Formula, Space group, System, Theory, Remark, Quadrupole coupling eQVzz/h of ⁵³Cr [MHz], Field-gradient asymmetry η
diamond cubic Si, Fd-3m, "B on Si's site next to interstitial Cr, charge +1, spin 2, about Cs symmetry, nucleus: Cr with 1 B at 2.23 Å and 9 Si at 2.47 to 2.82 Å, part of the defect and with the most spin", HSE06 hybrid DFT, not checked against measurements, -24.1, 0.20